Simulation summary

| Compound | Space group | System | Theory | Remark | Result |
|---|---|---|---|---|---|
| FrYO$_{2}$ | P6$_{3}$/mmc | N dopant on an O site, substituted fraction x = 1/16 | DFT-r2SCAN | - | total magnetic moment per cell 1 Bohr magnetons |
| cubic lanthanum(III) oxide | Ia-3 | Ta dopant on a La site (site 1 of 2), substituted fraction x = 1/16 | r²SCAN+rVV10 | - | total magnetic moment per cell 1.926 Bohr magnetons; largest atomic spin magnetic moment 0.039 Bohr magnetons |
| TiRuO3 | P21/m | Pt substituting for Ti, 1 in 8 | LDA+U | - | total magnetic moment per cell 1.995 Bohr magnetons; largest atomic spin magnetic moment 0.825 Bohr magnetons |
| D0c Pt$_{3}$Al | - | Mn dopant on an Al site, substituted fraction x = 1/8 | DFT-r2SCAN | - | total magnetic moment per cell 4.704 Bohr magnetons; largest atomic spin magnetic moment 4.197 Bohr magnetons |
| Pb$_{6}$Sn$_{2}$S$_{7}$Se | Pmmm | Cu dopant on a Sn site, substituted fraction x = 1/4 | DFT-PBEsol | doubtful | total magnetic moment per cell 0.454 Bohr magnetons; largest atomic spin magnetic moment 0.121 Bohr magnetons |
| In6P4AsSb | P3m1 | Ge substituting for As, 1 in 4 | mBEEF | doubtful: the moment doesn't fit the electron count, so bands are partly filled on this k-mesh | total magnetic moment per cell 0.556 Bohr magnetons; largest atomic spin magnetic moment 0.048 Bohr magnetons |
| RhTe$_{6}$I$_{3}$ | R-3c | Ni dopant on a Rh site, substituted fraction x = 1/4 | r²SCAN+rVV10 | - | total magnetic moment per cell 1.001 Bohr magnetons; largest atomic spin magnetic moment 0.742 Bohr magnetons |
| NaLi$_{2}$CrO$_{4}$ | I-42m | neutral Cr vacancy defect, 32-atom supercell | r²SCAN+rVV10 | - | total magnetic moment per cell 4 Bohr magnetons; largest atomic spin magnetic moment 0.655 Bohr magnetons |